DFT results

formula & symmetry & system & theory & remark & result \\
\hline
t-phase HfO$_{2}$ (P42/nmc) with 75 cation % Zr filled layer by layer into adjacent cation planes stacked along [100] of the polar phase & - & Zr$_{24}$Hf$_{8}$O$_{64}$ cell at its equilibrium lattice parameters & LDA & - & calculated band gap E$_{g}$ (counting any defect levels) 4.03 eV \\
SrTiO$_{3}$ (perovskite, 8 f.u. cell, 1 Y in place of Sr, 1 Al in place of Ti) & - & space group P1, single quasi-random configuration, relaxed stress-free cell & r2SCAN+rVV10 & not checked against measurements & O character of the VBM 0.97; fractional contribution of titanium to the conduction band edge 0.93; fractional contribution of oxygen to the conduction band edge 0.05 \\
gas-phase dissociation Te(SiMe3) → Te + SiMe3 & - & - & CCSD(T)//ωB97X-D3(BJ) & not checked against measurements & bond dissociation energy D_0 2.84 eV \\
bcc-W(110)/N/bcc-W(110) with an interfacial N areal density of 12.3 nm⁻² & - & bottom-to-top order, close-packed directions parallel & PBEsol+SOC + Landauer transport & the same calculation in r2SCAN missed its lab check on sharp joins of pure metals; an idealized interface & specific resistance (resistance × area) 1.62 fΩ m²; mean electron reflection probability 54.7 %; Landauer G/A 0.3381 ×10¹⁵ S/m² \\
AlCl₃ adsorbed at the bare (110) facet of RuAl & - & adsorbed as the whole molecule, 1.00 per square nanometre & rev-vdW-DF2 & the same calculation in r2SCAN+rVV10 missed its lab check; at best metastable, as a reacted form is lower in r2SCAN+rVV10 & adsorption energy relative to ½ Al$_{2}$Cl$_{6}$ -1.67 eV \\
elemental silicon-I & - & complex of a substitutional germanium dopant and a substitutional aluminum dopant, charge -1, atom: Al with 3 Si at 2.41 Å and 1 Ge at 2.43 Å, part of the defect & HSE06 ΔSCF on r2SCAN geometries & such values missed their lab check, which had only other elements; one k-point can split like atoms by about 0.3 eV & Al 2p core-level shift with respect to Al_Si in the -1 charge state 0.05 eV \\
the reaction MoCp2* + H* → Mo(Cp)* + CpH* on Si-terminated Mo3Si(110) & - & - & harmonic transition-state theory on rev-vdW-DF2 & this method missed its lab check on barriers; the saddle is only one stage's, and another may be higher; DFT didn't follow the whole path & 200 °C forward rate constant per site at unit coverages, log10(k/s⁻¹) 5.9; 300 °C forward rate constant per site at unit coverages, log10(k/s⁻¹) 7.3; 400 °C forward rate constant per site at unit coverages, log10(k/s⁻¹) 8.3; log10 of the site-normalized backward rate constant in s⁻¹ at unit coverages, 300 °C -4.6 \\
cubic CoSi$_{2}$ (cobalt disilicide) & Fm$\bar{3}$m, No. 225 & free-standing 0.42 nm diameter [100] nanowire, 6 atoms per unit cell, composition Co$_{2}$Si$_{4}$, T = 300 K, transport along the wire axis & RPBE on rescaled r2SCAN geometries & not checked against measurements & ballistic quantum conductance at ΔE$_{F}$ = -0.2 eV 2.07 G₀; ballistic quantum conductance at ΔE$_{F}$ = -0.1 eV 1.62 G₀; ballistic quantum conductance at ΔE$_{F}$ = +0.1 eV 1.77 G₀; ballistic quantum conductance at ΔE$_{F}$ = +0.2 eV 2.07 G₀ \\